Computed values

According to r²SCAN, an O atom (of a hydroxyl; neighbours Zn at 1.96 Å (which has 5 O), Zn at 2.10 Å (4 O), In at 2.25 Å (5 O); H at 0.978 Å; 0.98 Å from the defect) at interstitial H (charge -1; as a hydroxyl; nearest metals Zn at 2.4 Å, In at 2.6 Å, In at 2.6 Å, Zn at 2.8 Å and In at 3.2 Å) in InGaZnO4 in the amorphous phase (remark: not checked against measurements; a learned potential made the glass; it may ionize in a larger cell; metals trap two of the electrons, and in HSE06 such forms are almost never as stable as charge +1; includes a lasting rearrangement of the glass; without the cell's charged background, about 0.2 eV higher per unit of positive charge; with the core hole its sign may differ) has an O 1s BE shift (initial state only) vs. mean O BE of the defect-free film of 0.99 eV and an initial-state ΔBE(O 1s) vs. the same atom without the defect of 0.91 eV.